Relaxed structures from a DFT study of a C vacancy near the interface of nitrided SiO2 on the polar faces of 4H-SiC

They can include metastable forms and reference structures, such as a clean host or a free molecule. Learned potentials proposed many of the starting structures, and made any amorphous part.

A periodic cell (C165H6N26O124Si244, charge -2), relaxed in HSE06:
565
Lattice="10.6704 11.089 0 -11.524 11.089 0 -0.4669 -0.38 26.8402" pbc="T T T"
C -3.508 11.757 0.564
C 7.576 11.812 0.571
C 0.252 7.946 0.709
C -9.483 13.146 0.721
C 1.628 13.149 0.744
C 2.876 18.385 0.717
C -0.207 19.036 0.693
C -0.951 2.952 0.825
C -4.745 6.525 0.777
C 3.404 7.297 0.76
C -1.363 14.019 0.826
C 1.26 5.073 0.894
N -2.694 8.779 0.918
N 8.341 8.774 0.888
N -5.675 9.564 0.898
N 5.394 9.706 0.901
N -0.529 10.966 0.931
N 10.545 10.968 0.921
N -6.501 12.458 0.945
N -4.341 14.598 0.945
C 0.805 16.152 0.895
N -1.822 5.83 1.034
N -8.638 10.251 0.966
N 2.469 10.262 0.978
N 4.588 12.517 0.967
N 6.686 14.715 1.006
N -7.291 15.376 0.984
N 3.781 15.394 1.01
N -2.252 16.91 1.008
Si -5.423 15.995 1.17
Si -6.06 7.861 1.316
Si -1.018 9.285 1.324
Si -3.971 10 1.277
Si 7.113 9.989 1.272
Si -1.774 12.224 1.331
Si 9.316 12.224 1.326
Si 1.562 19.642 1.344
Si -1.527 20.344 1.286
Si 0.793 3.344 1.437
Si 3.032 5.506 1.442
Si -3.027 7.077 1.426
Si 5.213 7.962 1.353
Si 2.068 8.546 1.366
Si -6.95 10.768 1.384
Si 4.145 10.81 1.407
Si -9.948 11.412 1.377
Si 1.17 11.412 1.394
Si -4.818 12.975 1.363
Si 6.271 13.005 1.378
Si -7.726 13.719 1.364
Si 3.345 13.703 1.399
Si 0.354 14.425 1.446
Si -2.745 15.252 1.437
Si -3.775 17.989 1.443
Si -2.301 4.145 1.459
Si -0.12 6.252 1.491
Si 5.43 15.877 1.467
Si 2.523 16.616 1.455
Si -0.606 17.343 1.475
C -6.097 7.779 3.225
C -0.962 9.243 3.235
C -3.96 10.031 3.205
C 7.131 10.04 3.213
C -1.833 12.225 3.234
C 9.264 12.229 3.232
C -5.667 15.942 3.239
C 1.569 19.59 3.242
C -1.402 20.328 3.214
C 0.758 3.339 3.307
C -2.254 4.096 3.325
C 2.897 5.571 3.315
C -0.105 6.294 3.342
C -3.109 7.06 3.3
C 4.977 7.82 3.28
C 2 8.51 3.26
C -6.949 10.734 3.269
C 4.138 10.761 3.294
C -9.941 11.47 3.266
C 1.158 11.478 3.281
C -4.808 12.946 3.254
C 6.292 12.957 3.269
C -7.806 13.681 3.264
C 3.289 13.699 3.293
C 0.325 14.431 3.316
C -2.69 15.182 3.312
C 5.437 15.927 3.33
C 2.459 16.664 3.321
C -0.549 17.385 3.333
C -3.563 18.155 3.323
Si 8.838 10.485 3.849
Si 0.307 1.61 3.89
Si 2.473 3.84 3.913
Si -0.534 4.566 3.933
Si -3.531 5.334 3.938
Si 4.61 6.075 3.887
Si 1.615 6.792 3.917
Si -1.395 7.542 3.918
Si -4.391 8.304 3.874
Si 6.694 8.304 3.878
Si -7.388 9.012 3.874
Si 3.711 9.023 3.9
Si 0.731 9.745 3.89
Si -2.252 10.493 3.857
Si -5.243 11.24 3.886
Si 5.857 11.235 3.896
Si -8.23 11.969 3.893
Si 2.864 11.975 3.919
Si -0.124 12.704 3.899
Si 7.99 13.446 3.903
Si -3.116 13.455 3.889
Si -6.091 14.223 3.854
Si 5.006 14.186 3.917
Si 2.026 14.931 3.932
Si -0.985 15.661 3.925
Si -3.991 16.426 3.897
Si 4.159 17.16 3.923
Si 1.155 17.884 3.914
Si -1.86 18.629 3.892
Si 0.287 20.828 3.87
C 0.304 1.613 5.786
C 2.453 3.84 5.803
C -0.541 4.575 5.814
C -3.535 5.331 5.819
C 4.588 6.072 5.797
C 1.595 6.8 5.812
C -1.404 7.542 5.806
C -4.398 8.287 5.783
C 6.697 8.297 5.798
C -7.385 9.008 5.784
C 3.704 9.025 5.809
C 0.728 9.744 5.79
C -2.258 10.484 5.766
C 8.839 10.486 5.764
C -5.246 11.23 5.79
C 5.851 11.237 5.803
C -8.231 11.966 5.792
C 2.863 11.977 5.813
C -0.125 12.704 5.793
C -3.11 13.443 5.788
C 7.99 13.446 5.798
C -6.088 14.191 5.773
C 5.009 14.191 5.807
C 2.022 14.933 5.816
C -0.975 15.663 5.811
C -3.969 16.413 5.804
C 4.156 17.158 5.81
C 1.161 17.886 5.809
C -1.837 18.631 5.795
C 0.3 20.829 5.776
Si 0.746 3.34 6.406
Si -2.257 4.089 6.409
Si 2.89 5.57 6.407
Si -0.118 6.31 6.411
Si -3.113 7.056 6.422
Si -6.101 7.791 6.42
Si 4.997 7.792 6.415
Si 2.011 8.522 6.432
Si -0.977 9.265 6.414
Si -3.967 10.006 6.406
Si 7.132 10.003 6.411
Si -6.955 10.735 6.408
Si 4.142 10.74 6.426
Si -9.939 11.462 6.391
Si 1.155 11.467 6.405
Si -1.835 12.207 6.392
Si 9.268 12.201 6.392
Si -4.819 12.96 6.402
Si 6.285 12.954 6.422
Si -7.786 13.697 6.396
Si 3.302 13.7 6.42
Si 0.307 14.433 6.41
Si -2.696 15.181 6.397
Si -5.669 15.918 6.407
Si 5.429 15.919 6.427
Si 2.448 16.661 6.419
Si -0.56 17.4 6.404
Si -3.549 18.14 6.407
Si 1.579 19.608 6.419
Si -1.408 20.347 6.404
C -1.405 1.109 8.277
C 0.739 3.342 8.293
C -2.267 4.095 8.285
C -5.247 4.828 8.319
C 2.881 5.568 8.294
C -0.13 6.314 8.292
C -3.114 7.05 8.318
C -6.103 7.783 8.315
C 4.992 7.783 8.317
C -9.091 8.516 8.323
C 2.005 8.517 8.333
C -0.977 9.265 8.312
C -3.969 9.999 8.304
C 7.129 10.003 8.311
C -6.957 10.731 8.311
C 4.142 10.737 8.325
C -9.938 11.457 8.277
C 1.158 11.459 8.288
C -1.833 12.198 8.276
C -4.817 12.957 8.302
C 6.282 12.959 8.316
C -7.787 13.697 8.285
C 3.309 13.701 8.301
C 0.31 14.431 8.298
C -2.696 15.182 8.278
C -5.675 15.914 8.309
C 2.453 16.658 8.301
C -0.56 17.403 8.288
C -3.542 18.137 8.313
C -1.404 20.353 8.306
Si -1.001 2.841 8.861
Si -3.963 3.598 8.935
Si 1.169 5.101 8.883
Si -1.825 5.81 8.93
Si -4.823 6.553 8.944
Si -2.683 8.778 8.936
Si -5.676 9.5 8.941
Si 5.422 9.499 8.945
Si -8.667 10.239 8.947
Si -11.639 10.986 8.927
Si -0.543 10.989 8.932
Si -3.538 11.725 8.925
Si 7.563 11.723 8.933
Si -6.525 12.461 8.928
Si 4.573 12.462 8.942
Si -9.484 13.171 8.876
Si 1.61 13.173 8.886
Si -1.433 13.933 8.86
Si -4.393 14.688 8.925
Si -7.376 15.421 8.937
Si 3.719 15.423 8.949
Si 0.736 16.192 8.886
Si -2.257 16.898 8.924
Si -5.251 17.639 8.935
Si -0.136 19.114 8.945
Si -3.111 19.863 8.933
Si -7.809 7.285 8.954
Si 3.291 7.283 8.953
Si 0.294 8.026 8.951
Si 2.432 10.241 8.955
C -1.011 2.839 10.712
C 1.167 5.112 10.748
C -9.477 13.158 10.741
C 1.62 13.16 10.749
C -1.439 13.927 10.712
C -3.958 3.603 10.833
C -1.824 5.805 10.834
C -4.821 6.549 10.842
C -2.681 8.783 10.832
C -5.683 9.486 10.844
C 5.414 9.487 10.848
C -11.633 10.994 10.836
C -0.535 10.996 10.84
C -3.535 11.726 10.826
C 7.562 11.727 10.832
C -6.531 12.457 10.827
C 4.567 12.461 10.838
C -4.386 14.689 10.825
C 0.739 16.202 10.751
C -2.252 16.892 10.832
C -5.249 17.636 10.837
C -3.109 19.871 10.831
C -7.818 7.274 10.864
C 3.28 7.273 10.863
C 0.279 8.021 10.862
C -8.675 10.231 10.862
C 2.423 10.233 10.869
C -7.377 15.42 10.851
C 3.721 15.423 10.861
C -0.148 19.109 10.858
Si 0.734 3.338 11.133
Si 0.305 14.428 11.136
Si -1.387 1.147 11.429
Si -2.23 4.067 11.432
Si -3.105 7.052 11.431
Si -3.977 10.004 11.444
Si 7.12 10.003 11.447
Si -1.816 12.237 11.428
Si -4.824 12.966 11.428
Si 6.274 12.967 11.437
Si -7.819 13.693 11.448
Si -2.66 15.156 11.429
Si -3.534 18.139 11.427
Si -5.231 4.827 11.477
Si 2.846 5.543 11.482
Si -0.12 6.28 11.483
Si -6.112 7.755 11.489
Si 4.987 7.753 11.486
Si -9.115 8.498 11.481
Si 1.985 8.498 11.481
Si -0.979 9.285 11.47
Si -6.959 10.728 11.45
Si 4.141 10.73 11.457
Si -9.936 11.486 11.491
Si 1.163 11.488 11.498
Si 3.278 13.694 11.459
Si -5.659 15.914 11.467
Si 2.417 16.634 11.488
Si -0.55 17.368 11.482
Si -1.407 20.372 11.468
C 0.734 3.331 12.858
C 0.305 14.421 12.861
C -1.37 1.174 13.329
C -3.098 7.063 13.297
C -3.988 10.011 13.33
C 7.108 10.013 13.335
C -6.964 10.71 13.342
C 4.136 10.715 13.349
C -1.799 12.263 13.33
C -4.842 12.974 13.299
C 6.257 12.977 13.308
C -3.528 18.15 13.294
C -2.194 4.053 13.354
C -5.191 4.835 13.395
C 2.823 5.503 13.424
C -0.13 6.254 13.44
C -6.131 7.723 13.415
C 4.967 7.721 13.412
C -9.135 8.484 13.371
C 1.966 8.486 13.368
C -0.986 9.316 13.382
C -7.838 13.703 13.359
C 3.26 13.706 13.369
C -2.624 15.14 13.353
C -5.62 15.921 13.386
C 2.395 16.593 13.429
C -0.56 17.342 13.439
C -1.415 20.403 13.381
C -9.936 11.506 13.483
C 1.163 11.51 13.488
Si 0.357 1.843 13.881
Si -2.69 2.36 13.918
Si 2.21 3.737 13.872
Si -0.373 4.384 13.887
Si -3.431 5.336 13.918
Si -7.42 8.983 13.925
Si 3.683 8.984 13.92
Si -2.296 10.557 13.935
Si 8.801 10.557 13.934
Si -5.271 11.25 13.925
Si 5.827 11.253 13.937
Si -0.071 12.932 13.883
Si -3.121 13.447 13.917
Si 1.781 14.827 13.878
Si -0.804 15.473 13.888
Si -3.864 16.423 13.913
Si 4.551 5.959 14.049
Si -1.42 7.588 13.952
Si -4.399 8.268 13.96
Si 6.698 8.266 13.96
Si -8.194 11.978 13.984
Si 2.906 11.981 13.998
Si -6.104 14.216 13.975
Si 4.994 14.219 13.985
Si -1.852 18.674 13.951
Si -6.547 5.963 14.054
Si 1.565 6.734 14.075
Si -10.384 9.744 14.062
Si 0.718 9.747 14.059
Si 1.132 17.82 14.08
C 0.734 3.301 15.171
C 0.303 14.391 15.175
H -4.382 8.268 15.441
H 6.712 8.264 15.44
O -3.134 5.465 15.532
O -7.624 8.935 15.549
O 3.486 8.942 15.543
O -3.58 16.55 15.529
O -2.708 2.191 15.559
O -2.551 10.738 15.571
O 8.55 10.74 15.57
O -7.891 12.057 15.606
O 3.212 12.062 15.622
O -3.143 13.275 15.558
O 4.55 5.664 15.691
N -1.591 7.789 15.668
N -5.227 11.494 15.667
N 5.872 11.505 15.682
N -6.149 14.186 15.738
N 4.945 14.194 15.748
O 4.123 16.762 15.697
N -2.03 18.87 15.666
N 0.739 9.432 15.804
N 0.3 20.514 15.811
N 1.629 6.8 15.856
N 1.188 17.879 15.863
Si -3.611 11.839 16.179
Si 7.494 11.843 16.179
H 0.719 3.273 16.259
Si -8.98 8.431 16.283
Si 2.13 8.442 16.274
Si -6.472 12.545 16.261
Si 4.627 12.557 16.283
H 0.287 14.362 16.262
Si -2.107 6.333 16.428
Si -2.55 17.414 16.425
O -0.738 5.455 16.698
Si -0.613 8.788 16.691
Si -6.512 15.571 16.726
Si 4.588 15.581 16.732
O -1.181 16.536 16.691
Si -1.055 19.867 16.694
Si 0.61 6.268 17.173
Si 0.162 17.346 17.18
O -4.963 5.164 17.706
O -2.879 6.777 17.748
O 0.025 7.691 17.714
O -5.41 16.252 17.715
O -0.416 18.772 17.72
O -8.531 8.411 17.813
O 2.583 8.44 17.802
O -1.285 9.721 17.827
O -3.631 11.939 17.759
O 7.495 11.942 17.759
O -7.603 14.991 17.822
O 3.504 15.019 17.843
O -3.313 17.848 17.751
O -1.748 20.785 17.831
O -6.635 12.569 17.871
O 4.471 12.604 17.899
Si -4.212 6.33 18.53
Si -4.657 17.426 18.53
O 1.158 5.673 18.602
O 0.68 16.736 18.617
O -5.145 7.64 18.72
O 5.945 7.66 18.693
Si -7.539 13.633 18.718
O 0.25 0.658 18.847
Si 3.573 13.672 18.756
O -0.161 11.78 18.868
O -9.028 13.048 18.926
O 2.087 13.085 18.97
Si -1.08 10.487 19.232
Si 9.998 10.464 19.232
Si -8.659 8.834 19.35
Si 2.454 8.87 19.336
O -5.081 10.304 19.302
O 6.012 10.325 19.288
O 2.058 10.435 19.35
Si -3.92 11.441 19.259
Si 7.184 11.448 19.253
O -9.06 10.399 19.36
Si -9.82 11.816 19.563
Si 1.293 11.842 19.585
Si -5.583 8.815 19.748
Si 5.521 8.83 19.732
O -2.539 10.813 19.762
O 8.547 10.801 19.783
O -3.638 5.775 19.926
O -4.1 16.9 19.943
Si 0.679 6.394 20.02
O -7.176 8.758 19.974
O 3.93 8.781 19.971
Si 0.222 17.444 20.048
O -0.954 6.18 20.117
O 1.404 7.866 20.058
O -4.143 12.775 20.132
O 6.976 12.792 20.115
O 0.973 18.907 20.083
O -6.891 13.79 20.172
O 4.201 13.861 20.222
O -1.414 17.27 20.185
O -0.377 9.842 20.579
O -0.813 20.913 20.577
O -2.163 3.835 20.845
Si -2.279 5.466 20.753
Si -2.763 16.565 20.796
O -2.664 14.934 20.853
O 6.204 8.457 21.133
O -4.916 8.449 21.16
O -10.097 11.951 21.163
O 1.022 11.952 21.189
Si -3.181 2.66 21.328
Si -3.667 13.752 21.345
O 1.207 5.73 21.394
O 0.762 16.733 21.402
Si -6.452 13.603 21.711
Si 4.71 13.677 21.744
Si -10.877 10.683 21.842
Si 0.22 10.689 21.857
O -5.054 14.412 21.892
O 6.13 14.449 21.88
O -2.514 6.047 22.229
O 7.694 10.278 22.222
O -3.453 10.363 22.153
O -6.087 12.088 22.172
O 5.039 12.144 22.165
O -3.035 17.099 22.283
O -2.483 1.756 22.473
Si 6.611 9.13 22.528
Si -4.469 9.172 22.517
O -2.931 12.884 22.496
O -7.698 14.035 22.615
O -0.547 0.065 22.793
O -9.816 9.917 22.795
O 1.257 9.908 22.825
O -0.994 11.173 22.778
O 3.575 14.187 22.752
Si 1.299 5.763 23.006
Si -2.561 11.392 23.011
Si 8.557 11.367 23.032
Si 0.862 16.837 23.012
O -5.725 9.784 23.314
O 5.349 9.801 23.266
O 1.691 4.26 23.41
O -3.728 8.097 23.413
Si -3.341 6.549 23.504
O 2.42 6.803 23.517
O 7.204 7.996 23.454
Si 4.884 11.312 23.55
O 1.422 15.425 23.527
O 1.913 17.971 23.462
Si -6.219 11.291 23.58
Si -3.835 17.57 23.595
O -4.673 5.656 23.703
O -0.069 6.155 23.762
O -0.522 17.176 23.753
Si 3.045 3.544 23.89
O -7.777 11.255 23.921
O 3.319 11.29 23.852
O -5.056 16.58 23.934
Si 2.771 14.722 24.039
Si -9.061 10.33 24.181
Si 2.086 10.313 24.174
O 4.045 4.605 24.509
O -6.504 7.287 24.641
O -2.917 11.054 24.565
O 8.202 11.101 24.597
Si -5.796 5.841 24.841
O -2.431 6.509 24.815
O 4.682 7.131 24.812
Si 3.097 7.442 24.84
Si -8.097 7.489 24.797
O -5.361 11.953 24.798
O 5.733 11.951 24.786
O 3.784 15.744 24.775
O -2.851 17.638 24.849
O -8.543 9.014 24.929
O 2.689 8.997 24.861
Si 5.225 5.588 24.966
O -8.956 13.552 24.981
Si -0.938 6.046 25.126
O -10.033 11.171 25.143
O 2.242 13.595 25.066
Si -1.376 17.115 25.138
O -0.087 2.107 25.23
O 1.152 11.178 25.167
O -0.44 13.209 25.236
O -3.191 13.404 25.349
O -2.821 2.373 25.364
O -1.074 4.459 25.472
Si -3.898 11.93 25.54
Si 7.187 11.958 25.548
O -1.512 15.522 25.456
Si 1.392 1.608 25.695
Si 1.035 12.708 25.711
Si -1.358 2.908 25.85
Si -1.748 13.97 25.854
O 2.167 17.776 26.149
O -0.669 18.209 26.139
O -4.997 5.882 26.232
O 2.583 6.728 26.201
O -0.278 7.144 26.153
O -5.915 16.281 26.444
H 0.829 4.697 26.645
H 0.382 15.77 26.646
